Simulation summary

PBE+D3 run on indium(II) telluride, isolated sheet, bilayer, 180° twist, Te above a hollow site finished: conduction band minimum below the vacuum level = 4.1 eV
rev-vdW-DF2 run on zirconium(IV) telluride, isolated sheet, bilayer, 0° twist, Te atop Zr finished: mean density of states in a window of roughly ±0.2 eV centred on E_F = 0.316 states/eV per atom